First-principles data

MS0 gives Ga<sub>6</sub>In<sub>2</sub>AsPSb<sub>6</sub> in Imm2 (remark: doubtful: it includes the strain energy of another functional's geometry) a ΔH<sub>mix</sub> relative to InGa<sub>3</sub>PSb<sub>3</sub> (Amm2) and InGa<sub>3</sub>AsSb<sub>3</sub> (Amm2) of 0.441 meV/atom.